Computed values

compound & space group & functional & magnetic moment [μB per atom] \\
\hline
Sr$_{3}$Al$_{2}$O$_{6}$ & R-3m, No. 166 & HSE06 & 0.0 \\
RbInTe & Pnma, No. 62 & rev-vdW-DF2 & 0.0 \\
Na3GeO3(NH2) & P-1 & r2SCAN & 0.0 \\
MnMoN2 & Pbcm & r2SCAN & 0.0 \\
MgZn$_{3}$O$_{4}$ & Cm, No. 8 & HSE06 & 0.0 \\
In5Te3 & Cmcm & r2SCAN+rVV10 & 0.0 \\
NaH2As3O9 & P-1 & r2SCAN+rVV10 & 0.0 \\
Al$_{2}$SbP & P-4m2, No. 115 & r2SCAN+rVV10 & 0.0 \\
La$_{3}$SnO$_{6}$ & R3, No. 146 & r2SCAN & 0.0 \\
VCoOs & P6$_{3}$/mmc, No. 194 & r2SCAN & 0.0 \\
La$_{4}$CoCu$_{3}$ & Pmm2, No. 25 & r2SCAN+rVV10 & 0.1 \\
U$_{2}$V$_{2}$O$_{11}$ & P2$_{1}$/c, No. 14 & r2SCAN & 0.0 \\